compound & space group & functional & magnetocrystalline anisotropy energy [meV per magnetic atom] \\
\hline
copper magnesium chromium sulfide (Cu$_2$MgCr$_4$S$_8$) & R$\bar{3}$m & r2SCAN + spin-orbit coupling & -0.021 \\
intermetallic FeIr$_3$ & Cmmm & r2SCAN + spin-orbit coupling & 1.1 \\